First-principles data

transition-state theory on optB88-vdW//r2SCAN+rVV10 gives the reaction O-H* + HfCpCl3 → O-Hf(C5H5)Cl2* + HCl (HfCpCl3 = trichloro(cyclopentadienyl)hafnium) at a full inhibitor layer of acetic acid (bound by AcOH + OH* → C2H3O2* + H2O; 3.4 per nm²) on a-SiO2 (4.1 OH/nm²) (1.45 nm² supercell, gas pressure 10 Pa) (remark: not checked against measurements; an unconfirmed saddle; one patch of a glass that a learned potential made; the slab has a lower form; with estimated vibrations) a log10[k(250 °C)/s⁻¹] for the adsorbed precursor state reacting of -1.3.